First-principles data

## Au5Ag6Cu (space group Immm), neutral Ag vacancy (next to 4 Ag, 6 Au and 2 Cu), 36-atom cell, from the pure elements
optPBE-vdW results
remark: doubtful: it includes the strain energy of another functional's geometry
ΔEf: 0.4 eV

## Mg3Zr (space group P63/mmc), neutral Mg vacancy, 24-atom cell, Zr-rich
HSE06 results
remark: doubtful: it includes the strain energy of another functional's geometry
ΔEf: 2.1 eV